## I in place of one Al atom in the top plane of the Al/Ru-terminated RuAl(110) surface, I relaxes off the site
rev-vdW-DF2 results
h_I above the clean-surface top atomic plane: 1.26 Å
I offset from the lattice site: 1.26 Å
d_min(I–Ru): 2.79 Å
d_min(I–Al): 3.30 Å
I Bader charge: -0.15 e
greatest distance moved by a host atom: 0.12 Å